Simulation summary

## tetragonal Pt2Si(100) contact on tetragonal SnO(001)
r²SCAN+rVV10 with HSE06 band edges results
remark: this method failed a lab check: a barrier's change between two metals on one substrate
electron barrier: -0.38 eV
hole barrier: 0.62 eV

## Sn0.7Nb0.3O2.15 on InP
r²SCAN with hybrid band edges results
remark: a learned potential made the glass; this method failed its lab check
electron barrier: 0.341 eV
hole barrier: 2.61 eV